When substitutional Zr on the B site in zinc blende boron nitride (neutral, 1 unpaired electron) is calculated with r2SCAN meta-GGA, the distance of the zirconium atom from its nominal lattice position is 0.15 angstrom.